{"formula": "amorphous LaAlO3 with one added Ni atom", "case": "q = +2, mean over supercells", "xc": "r2SCAN", "remark": "not checked against measurements; a learned potential made the glass; a lower path may be missing; an electronic state is unsure", "overall barrier to travel 10 Å from the most stable position [eV]": 2.75}
{"formula": "amorphous MgAl2O4 with one added Mo atom", "case": "q = +3, mean over supercells", "xc": "HSE06 on r2SCAN geometries", "remark": "not checked against measurements; a learned potential made the glass", "overall barrier to travel 10 Å from the most stable position [eV]": 3.18}
{"formula": "amorphous MgSiO3 with one added Ir atom", "case": "q = 0, mean over supercells", "xc": "HSE06 on r2SCAN geometries", "remark": "not checked against measurements; a learned potential made the glass", "overall barrier to travel 10 Å from the most stable position [eV]": 2.39}
{"formula": "interstitial Sr atom in amorphous hydrogenated silicon nitride, a-SiN:H, containing 20 at.% H", "case": "q = 0, mean over supercells", "xc": "PBEsol on r2SCAN geometries", "remark": "not checked against measurements; the glass is a bond-switching model; a lower path may be missing; the guest binds to a flaw of the glass in some cells", "overall barrier to travel 10 Å from the most stable position [eV]": 3.02}
{"formula": "an extra Ir atom in amorphous Ta3N5", "case": "charge +1, mean over cells", "xc": "DD-PBE0 on r2SCAN geometries", "remark": "not checked against measurements; a learned potential made the glass; a lower path may be missing", "overall barrier to travel 10 Å from the most stable position [eV]": 2.48}
{"formula": "an extra Sn atom in amorphous SiBCN with 8% H", "case": "charge 0, mean over cells", "xc": "r2SCAN+rVV10 on r2SCAN geometries", "remark": "not checked against measurements; the glass is a bond-switching model; the guest binds to a flaw of the glass in some cells; the glass settles at the lowest site, which raises the barrier; a lower path may be missing", "overall barrier to travel 10 Å from the most stable position [eV]": 1.85}
{"formula": "amorphous GeSe with one added Rh atom", "case": "q = +1, mean over supercells", "xc": "DD-PBE0 on r2SCAN geometries", "remark": "not checked against measurements; a learned potential made the glass; a saddle is unconfirmed; an electronic state is unsure", "overall barrier to travel 10 Å from the most stable position [eV]": 2.12}
{"formula": "an extra Pd atom in amorphous Si3N4", "case": "charge 0, mean over cells", "xc": "HSE06 on r2SCAN geometries", "remark": "not checked against measurements; a learned potential made the glass; the guest binds to a flaw of the glass in some cells; the glass settles at the lowest site, which raises the barrier", "overall barrier to travel 10 Å from the most stable position [eV]": 2.66}
{"formula": "amorphous Ta2O5 with one added Ir atom", "case": "q = 0, mean over supercells", "xc": "HSE06 on r2SCAN geometries", "remark": "not checked against measurements; a learned potential made the glass", "overall barrier to travel 10 Å from the most stable position [eV]": 1.46}
{"formula": "amorphous Al3O3N with one added W atom", "case": "q = 0, mean over supercells", "xc": "r2SCAN+rVV10 on r2SCAN geometries", "remark": "not checked against measurements; a learned potential made the glass; charge or spin leaves the guest in some cells; an electronic state is unsure; a lower path may be missing", "overall barrier to travel 10 Å from the most stable position [eV]": 4.47}
{"formula": "isolated Al atom dissolved in borosilicate glass (B/Si = 4/15)", "case": "q = +1, mean over supercells", "xc": "HSE06 on r2SCAN geometries", "remark": "not checked against measurements; the glass is a bond-switching model", "overall barrier to travel 10 Å from the most stable position [eV]": 2.35}
{"formula": "excess Ag atom dissolved in fluorosilicate glass (SiOF) at 7% F", "case": "q = +1, mean over supercells", "xc": "r2SCAN", "remark": "not checked against measurements; the glass is a bond-switching model", "overall barrier to travel 10 Å from the most stable position [eV]": 0.52}
{"formula": "amorphous Zn2SiO4 with one added In atom", "case": "q = +3, mean over supercells", "xc": "HSE06 on r2SCAN geometries", "remark": "not checked against measurements; a learned potential made the glass; a lower path may be missing", "overall barrier to travel 10 Å from the most stable position [eV]": 3.09}
{"formula": "amorphous Sc2O3 with one added Ru atom", "case": "q = +2, mean over supercells", "xc": "r2SCAN+rVV10 on r2SCAN geometries", "remark": "not checked against measurements; a learned potential made the glass; an electronic state is unsure; a lower path may be missing; the glass settles at the lowest site, which raises the barrier", "overall barrier to travel 10 Å from the most stable position [eV]": 3.01}
{"formula": "single Ni interstitial in amorphous SiOₓ, x = 1.5", "case": "q = 0, mean over supercells", "xc": "DD-PBE0 on r2SCAN geometries", "remark": "not checked against measurements; the glass is a bond-switching model; an electronic state is unsure", "overall barrier to travel 10 Å from the most stable position [eV]": 1.48}
{"formula": "amorphous HfAl2O5 with one added Ir atom", "case": "q = +1, mean over supercells", "xc": "r2SCAN+rVV10 on r2SCAN geometries", "remark": "not checked against measurements; a learned potential made the glass; may be too low, as a lower state was found; a lower path may be missing; an electronic state is unsure", "overall barrier to travel 10 Å from the most stable position [eV]": 4.08}
{"formula": "amorphous Na2Si2O5 with one added Co atom", "case": "q = 0, mean over supercells", "xc": "HSE06 on r2SCAN geometries", "remark": "not checked against measurements; a learned potential made the glass; an electronic state is unsure; a lower path may be missing", "overall barrier to travel 10 Å from the most stable position [eV]": 1.74}
{"formula": "an extra Al atom in amorphous La2O3", "case": "charge +3, mean over cells", "xc": "r2SCAN", "remark": "not checked against measurements; a learned potential made the glass; may be too low, as a lower state was found; the glass settles at the lowest site, which raises the barrier; a lower path may be missing; a saddle is unconfirmed", "overall barrier to travel 10 Å from the most stable position [eV]": 4.46}
{"formula": "an extra Mo atom in organosilicate glass (SiCOH) with two methyl groups to three Si", "case": "charge +1, mean over cells", "xc": "PBEsol on r2SCAN geometries", "remark": "not checked against measurements; the glass is a bond-switching model; a lower path may be missing", "overall barrier to travel 10 Å from the most stable position [eV]": 1.56}
{"formula": "amorphous La2Si2O7 with one added Ca atom", "case": "q = +2, mean over supercells", "xc": "r2SCAN", "remark": "not checked against measurements; a learned potential made the glass", "overall barrier to travel 10 Å from the most stable position [eV]": 2.29}
{"formula": "amorphous AlN with one added Rh atom", "case": "q = 0, mean over supercells", "xc": "r2SCAN", "remark": "not checked against measurements; a learned potential made the glass", "overall barrier to travel 10 Å from the most stable position [eV]": 3.28}
{"formula": "amorphous Al2O3 with one added Fe atom", "case": "q = +2, mean over supercells", "xc": "r2SCAN", "remark": "not checked against measurements; a learned potential made the glass; the glass settles at the lowest site, which raises the barrier", "overall barrier to travel 10 Å from the most stable position [eV]": 2.79}
{"formula": "amorphous Al3O3N with one added Ca atom", "case": "q = +2, mean over supercells", "xc": "PBEsol on r2SCAN geometries", "remark": "not checked against measurements; a learned potential made the glass; the glass settles at the lowest site, which raises the barrier", "overall barrier to travel 10 Å from the most stable position [eV]": 2.80}
{"formula": "a-SiO2 with one OH per six Si and one extra Ga atom", "case": "q = +1, mean over supercells", "xc": "r2SCAN", "remark": "not checked against measurements; the glass is a bond-switching model; a lower path may be missing", "overall barrier to travel 10 Å from the most stable position [eV]": 1.08}